Simulation summary

formula & system & theory & remark & result \\
\hline
bare amorphous HfO$_{2}$ substrate & (1-ethyl-1,4-cyclohexadiene)(ethylbenzene)ruthenium adsorbed, surface cell area 1.19 nm² & transition-state theory on rev-vdW-DF2//r²SCAN+rVV10 & this method missed its lab check on desorption; one patch of a glass that a learned potential made & Arrhenius activation energy for molecular desorption (250 °C) 1.31 eV; log10 of the rate coefficient for molecular desorption in s⁻¹ at 150 °C 3.0; log10 of the rate coefficient for molecular desorption in s⁻¹ at 250 °C 6.0; log10 of the rate coefficient for molecular desorption in s⁻¹ at 350 °C 8.0; log10 of the rate coefficient for molecular desorption in s⁻¹ at 450 °C 9.4 \\
clean (100)-oriented TiN surface & MoCl5 adsorbed on a full inhibitor layer of diethyl sulfide (bound by Et2S → C2H5S* + C2H5*; 2.2 per nm²), surface cell area 1.78 nm² & transition-state theory on r²SCAN+rVV10 & not checked against measurements; with estimated vibrations & Arrhenius activation energy for molecular desorption (400 °C) 3.54 eV; log₁₀ of the Arrhenius prefactor for desorption of the intact molecule, in s⁻¹, at 400 °C 19.3; log10 of the rate coefficient for molecular desorption in s⁻¹ at 250 °C -14.8; log10 of the rate coefficient for molecular desorption in s⁻¹ at 400 °C -7.2; log10 of the rate coefficient for molecular desorption in s⁻¹ at 550 °C -2.4 \\
a-SiO$_{2}$ with a surface OH coverage of 4.1 per nm² & tetrakis(dimethylamido)hafnium adsorbed on a full inhibitor layer of octylphosphonic acid (bound by OctPO3H2 + OH* → PC8H18O3* + H2O; 4.1 per nm²), less one molecule per cell,, surface cell area 1.45 nm² & transition-state theory on ωB97M-V//r²SCAN+rVV10 & not checked against measurements; one patch of a glass that a learned potential made; the reference layer relaxed to a lower form; the slab has a lower form; with estimated vibrations & Arrhenius activation energy for molecular desorption (250 °C) 0.86 eV; log10 of the rate coefficient for molecular desorption in s⁻¹ at 150 °C 8.8; log10 of the rate coefficient for molecular desorption in s⁻¹ at 250 °C 10.8; log10 of the rate coefficient for molecular desorption in s⁻¹ at 350 °C 12.1 \\